Calculated properties

SevenNet-l3i5 (machine-learned potential) gives the Ni-In compound NiIn₄ (Ccce, #68) (ε_biax = +2% in the (001) plane) (remark: doubtful: the cell's symmetry or starting geometry may have kept it from a lower structure) a strain energy of 10.32 meV atom⁻¹ and an average in-plane stress (tensile positive) of 0.967 GPa.

SevenNet-l3i5 (machine-learned potential) predicts that ZnTe (F-43m) (-3% biaxial strain in the (110) plane) has a strain energy of 14.39 meV atom⁻¹ and an average in-plane stress (tensile positive) of -2.631 GPa.

PBE gives LaLuF6 (P2/m) (+0.8% uniaxial strain along [010]) a strain energy of 0.162 meV atom⁻¹ and an axial stress under uniaxial loading (tensile positive) of 0.794 GPa.

MEAM (force field) gives the Fe-Co-Ni compound Fe₅CoNi₄ (P2/m, #10) (ε_biax = +0.5% in the (001) plane) a strain energy of 0.615 meV atom⁻¹ and an average in-plane stress (tensile positive) of 1.733 GPa.

PBE gives NaHSO4 (P21/c) (+2.4% shear strain between [100] and [010]) a strain energy of 0.398 meV atom⁻¹ and a σ_shear of 0.416 GPa.

PET-OMat-S (machine-learned potential) gives C15 SrIr₂ (-3.6% strain along [111], no Poisson relaxation) a strain energy of 17.40 meV atom⁻¹ and an axial stress under uniaxial loading (tensile positive) of -8.334 GPa.

SCAN gives Mg₄HfSiO₈ (C2/m, #12) (+1% axial strain in the [010] direction) a strain energy of 0.539 meV atom⁻¹ and an axial stress under uniaxial loading (tensile positive) of 1.817 GPa.

PET-OMat-S+D3(BJ) (machine-learned potential) predicts that vacancy-ordered double perovskite Cs₂HfCl₆ ((110) in-plane biaxial strain of +3%, no out-of-plane cell relaxation) has a strain energy of 4.289 meV atom⁻¹ and an average in-plane stress (tensile positive) of 0.668 GPa.